First-principles data

Calculations on a Si vacancy near the interface of Hf0.5Zr0.5O2/SiO2 on Si(001) (1.7 Å into the Si from interface 1, the upper (001) face of Si against SiO2, at a site bonded to 4 Si) with hybrid DFT (HSE06) (remark: one site in one model; the defect moves or rebonds away from this site) yield a total spin magnetic moment (q = +1) of 1 μB, a shortest Si–Si internuclear distance across the vacancy with defect charge q = +1 of 3.01 Å and a largest atomic Hirshfeld spin population, on Si, charge state +1 of 0.53 μB. Calculations on a C atom (bonded to 2 H, C and Zn) of intact adsorbed ZnEt2 on clean (010) face of orthorhombic NiSi (Pnma, shortest axis b) (surface coverage 0.44 nm⁻²) with r2SCAN on r2SCAN+rVV10 geometries (remark: the thin slab distorts; the surface is metastable, as it has a lower form; at best metastable, as a reacted form is lower) yield a C Bader charge (ground state) of -0.32 e, a final-state Bader charge of C, including the core-hole charge of -1.15 e and a gain in QTAIM electron population of the adsorbate due to the core hole (exaggerates the charge transfer) of 0.51. Calculations on an O atom (bonded to 3 In; 2.62 Å from the defect) at an O vacancy with one H 3.7 Å away (charge +1; as H on metal; the missing O was bonded to 3 In and 1 Zn; the metals nearest to the vacant site are Zn at 1.6 Å, In at 2.1 Å, In at 2.6 Å, Zn at 3.0 Å and In at 3.0 Å) in a-In–Ga–Zn–O with cation ratio In:Ga:Zn = 5:1:3 with HSE06 on r2SCAN geometries (remark: such values missed their lab check; a learned potential made the glass) yield a C_Q (e²qQ/h) of ¹⁷O of 4.52 MHz. Calculations on oxygen interstitial near the heterointerface of an amorphous Al2O3 film on amorphous In3GaZn2O8 (2.7 Å into the amorphous In3GaZn2O8 from interface 1, bonded to 1 In + 1 O + 1 Zn at charge +1, bonded to 2 Ga + 1 In at charge -2) with hybrid DFT (HSE06) (remark: one site in one model) yield a total spin magnetic moment (q = -2) of 0.00 μB, a shortest bond distance from the O atom, to a neighbouring Ga, charge state -2 of 1.888 Å and an IAO atomic charge of O for the defect in charge state -2 of -0.81 e. With optB88-vdW//rev-vdW-DF2, we obtain for the reaction Ni(Me-amd)2* → Ni(Me-amd)* + Me-amd* on Al-terminated Ni2Al3(10-11) (Me-amd: N,N'-dimethylacetamidinate) (remark: this method puts whole depositions too far uphill) a reaction energy relative to isolated adsorbed species, without coadsorbate interactions of -1.19 eV. With ωB97X-D3(BJ), we obtain for the protonolysis reaction RuF5 + (CH3)3CNH2 → Ru((CH3)3CNH)F4 + HF in the gas phase (remark: spin-contaminated) a ΔS‡(298 K, 1 bar) relative to separated reactants on the doublet surface of -183.0 J/(mol K) and a ZPE contribution to ΔH‡ relative to the separated reactants on the doublet surface of -4.8 kJ/mol. Calculations on a complex of a N dopant on an O site and a Ga dopant on an Al site (N_O–Ga_Al) in α-Al2O3 (charge -1, C1 symmetry, local vibrational mode: the only one) with DFT (r2SCAN) yield a proportion of the vibrational mode's kinetic energy localised on the nitrogen of the defect of 0.78, a mode kinetic energy fraction on Al at 1.82 Å from the defect's N of 0.06, a kinetic energy fraction of the mode localized on a Ga neighbor at 1.83 Å from the defect N of 0.02 and an angle between the c axis and the displacement of the defect N atom of 49 °. Calculations on B bound to the N vacancy in TaN in P-62m, hexagonal with r2SCAN+rVV10 on rescaled r2SCAN geometries (remark: not checked against measurements) yield a log₁₀ c_v for 50% B trapping at 100 °C (c_v in vacancies per host atom) of -63.9, a log₁₀ c_v for 50% B trapping at 400 °C (c_v in vacancies per host atom) of -35.2 and a log₁₀ c_v for 50% B trapping at 800 °C (c_v in vacancies per host atom) of -21.8. Calculations on one N2 molecule in glassy HfAl2O5 (at one cell's bottleneck, in a ring of 3 Al, 1 Hf and 4 O atoms, centred 1.99 Å from the nearest atom of the undisturbed glass, closest contact N to O 2.11 Å) with transition-state theory on r2SCAN+rVV10 (remark: not checked against measurements; a learned potential made the glass; bonds of the glass change; for the intact gas, which may also react with the glass; the gas is partly an ion, which semilocal DFT favours; a lower path may be missing; uncertain by an order of magnitude or more; a real film may be far more permeable) yield a common logarithm of that cell's permeation coefficient in mol/(m s Pa) for a dilute gas at 25 °C of -95.4, a common logarithm of that cell's permeation coefficient in mol/(m s Pa) for a dilute gas at 200 °C of -66.1 and a common logarithm of that cell's permeation coefficient in mol/(m s Pa) for a dilute gas at 400 °C of -51.2. With harmonic transition-state theory on rev-vdW-DF2, we obtain for Cu–CH3C(O)CHC(CH2)O bond scission in Cu(CH3C(O)CHC(CH2)O)* on the Al/Cu-terminated (101) surface of θ-CuAl2, giving Cu* + CH3C(O)CHC(CH2)O* (remark: this method missed its lab check on barriers; no saddle, as the path falls straight to the products) a lg(k_fwd/s⁻¹) at 200 °C of 10.8, a lg(k_fwd/s⁻¹) at 300 °C of 11.2, a lg(k_fwd/s⁻¹) at 400 °C of 11.4 and a log10 of the reverse rate constant in s⁻¹ at 300 °C, per site at unit coverages of 8.0. Calculations on a Ru dopant on a Ga site (Ru_Ga) in zinc-blende GaP in F-43m, cubic (most stable configuration of each charge state) with DD-r2SCAN (remark: the spin is unsure; not checked against measurements) yield a charge-state transition level (-1/0) referenced to the VBM of 1.41 eV, a pressure coefficient of the (0/-1) transition level relative to the valence band maximum of 5 meV/GPa and a pressure coefficient of the depth of the (0/-1) charge transition level below the conduction band edge of -23 meV/GPa. With ωB97X-D3(BJ), we obtain for MoBr4 + SiH(CH3)3 → MoHBr3 + SiBr(CH3)3 (gas-phase ligand exchange) an entropy of reaction at 298 K and 1 bar of 18.1 J/(mol K) and a zero-point vibrational energy contribution to the heat of reaction of -2.4 kJ/mol. Calculations on an extra Fe atom in hydrogenated amorphous silicon carbonitride (SiCN:H) with 39% H (charge +2, mean over cells' lowest sites) with DFT (r2SCAN) (remark: this method missed its lab check; the glass is a bond-switching model) yield a nearest-neighbor distance of Fe of 1.94 Å. Calculations on the band of the Si-O stretch of OH bonded to Si (one mode per cell) at the reacting site after the step O-H* + GaMe3 → O-GaMe2* + CH4 on α-cristobalite SiO2(101) surface with 4.9 single silanol groups per nm² (1.6 nm² supercell) with DFT-PBEsol (remark: not checked against measurements; the product may have lower forms; rough, from few k-points) yield a per-cell infrared absorption intensity summed over x and y in the surface plane of 240 km/mol. With r2SCAN on HSE06 geometries, we obtain for a Fe dopant on a Hf site (Fe_Hf) in ordered Hf0.5Zr0.5O2 in Pc, monoclinic (polar orthorhombic phase, Hf and Zr in alternate (001) planes, charge +1, spin 5/2, about C1 symmetry, nucleus: O with 1 Fe at 2.07 Å, 1 Hf at 2.09 Å and 2 Zr at 2.11 to 2.25 Å, 2.07 Å from the atom with the most spin) (remark: a lower, rearranged state exists; in a test radical the isotropic part was over 25% off the all-electron value) a Fermi contact hyperfine coupling a_iso of ¹⁷O of -13.2 MHz and an axial component of the ¹⁷O hyperfine tensor, (A∥ − A_iso)/2 of -4.45 MHz. With DD-PBE0 on HSE06 geometries, we obtain for an Au dopant on a Si site (Au_Si) in 3C-SiC in F-43m, cubic (3C polytype, charge 0, spin 3/2, about Td symmetry, nucleus: Si with 4 C at 1.88 to 1.89 Å, 6.18 Å from the atom with the most spin, mean of 12 alike) (remark: the isotropic part lacks core polarization) an A_iso(²⁹Si) of -0.57 MHz and an axial component b of the ²⁹Si hyperfine tensor (A∥ = a + 2b) of -0.33 MHz. With HSE06 on r2SCAN geometries, we obtain for an O atom (neighbours In at 2.05 Å (which has 3 O), In at 2.06 Å (5 O), In at 2.09 Å (4 O); 4.13 Å from the defect) at an O vacancy (charge +1; the missing O was bonded to 2 In and 1 Zn; nearest metals In at 2.1 Å, Zn at 2.4 Å, Zn at 2.8 Å, Zn at 3.7 Å and Ga at 4.0 Å) in low-density amorphous InGaZnO4 (4.75 g/cm³) (remark: not checked against measurements; a learned potential made the glass; this form is never the stable one in HSE06) an isotropic hyperfine interaction constant of the ¹⁷O nucleus of -54.6 MHz, a principal value of A(¹⁷O) with the smallest magnitude of -42.8 MHz, a ¹⁷O hyperfine principal value (intermediate in magnitude) of -43.1 MHz and a ¹⁷O hyperfine tensor eigenvalue of greatest magnitude of -77.9 MHz. With RPBE//r2SCAN+rVV10, we obtain for the reaction O-Zr(NMe2)3* + H2O → O-Zr(NMe2)2(OH)* + HNMe2 (co-reactant's ligand exchange; following O-H* + Zr(NMe2)4 → O-Zr(NMe2)3* + HNMe2; the grafted Zr is bonded to one O and two OH of the surface) on hydroxylated hexagonal La2O3(0001) at a coverage of 10.0 OH per nm² (surface cell area 1.20 nm²) (remark: r2SCAN+rVV10 missed its lab check on barriers; a higher saddle may lie on the way; the saddle covers only a later part of the step) a reaction barrier referenced to the starting point of the path of 0.84 eV, a TS energy vs. separated reactants of -0.08 eV and an overall activation energy, largest rise from any state to a later one, with desorption included of 0.86 eV. With optB88-vdW//rev-vdW-DF2, we obtain for the reaction N2H4* → NH2NH* + H* on Rh(211) precovered with 1.7 (MeCp) per nm² (1.78 nm² cell) (remark: not checked against measurements; the layer has a lower arrangement that the search missed) a reaction energy relative to isolated adsorbed species, without coadsorbate interactions of -0.45 eV. With transition-state theory on RPBE//r2SCAN+rVV10, we obtain for the reaction NH3(g) + Cl* → NH2* + HCl(g) (exchange with a surface group; the molecule's H atom bonds to the surface group's Cl atom, and the rest of the molecule stays on the surface) at a surface Ga atom on otherwise clean GaN(10-10) (a neighbouring N bears H, 1.32 nm² cell) (remark: not checked against measurements; a higher saddle may lie on the way; the barrier may be largely the molecule's release from another site; the products lie above the transition state) a log10 of the rate in s⁻¹ per unoccupied site for gas-phase reactant at 1 Torr crossing the barrier at 700 °C of -4.3, a log10 of the rate in s⁻¹ per unoccupied site for gas-phase reactant at 1 Torr crossing the barrier at 900 °C of -3.1, a log10 of the rate in s⁻¹ per unoccupied site for gas-phase reactant at 1 Torr crossing the barrier at 1100 °C of -2.2, a log10 of the rate coefficient in s⁻¹ for crossing the barrier out of the adsorbed state at 700 °C of 1.1, a log10 of the rate coefficient in s⁻¹ for crossing the barrier out of the adsorbed state at 900 °C of 3.3 and a log10 of the rate coefficient in s⁻¹ for crossing the barrier out of the adsorbed state at 1100 °C of 4.8. With PW6B95-D3(BJ)//ωB97X-D3(BJ), we obtain for the gas-phase formation of Mo(HCOO)F4 and HF from MoF5 and HCOOH by protonolysis (remark: the same calculation in ωB97M-V missed its lab check on transition metals' reaction enthalpies) an enthalpy of reaction at 298 K of -20.3 kJ/mol. Calculations on the reaction Si3H8* → SiH3SiHSiH3* + H* on Si-terminated TaSi2(10-12) precovered with 7.9 CH3 per nm² (1.53 nm² surface supercell) with rev-vdW-DF2 (remark: the layer has a lower arrangement that the search missed; the saddle has no imaginary mode on a rigid slab; the surface itself rearranges; counts from the reactant's rearranged layer; the top may be too high, as its layer is in a higher form than the reactant's; the saddle is mainly another motion than the bond's breaking; further bonds break past the saddle) yield a transition-state Si–H bond length for the bond being broken of 1.75 Å, a Q_ads^TS (Bader, net) of -0.56 e and a ΔZPE‡ (forward) of 0.00 eV. Calculations on an ordered monolayer of the alkyne C8H6 (Ge-H* + R-C≡CH → Ge-CH=CHR*, R = phenyl) on (111) face of Ge with one Ge–H bond per top-layer atom (3.61 × 10¹⁴ molecules/cm², 2 per cell) with optB88-vdW on rev-vdW-DF2 geometries (remark: this kind of calculation missed its lab check; such changes were mostly too negative) yield a WF shift vs. uncoated substrate (flat-band vacuum-level step) of -0.83 eV. Calculations on antipolar orthorhombic (Pbca) Hf0.5Zr0.5O2 with Ti on 12.5% of the cation sites (clamped to the polar phase's (111) plane at +2% biaxial strain, in its own lowest orientation, one quasi-random Hf14Zr14Ti4O64 cell) with r2SCAN+rVV10 yield a mean q_B(Ti) of 2.35 e, a mean q_B(Hf) of 2.73 e, a mean q_B(Zr) of 2.69 e and a mean q_B(O) of -1.33 e.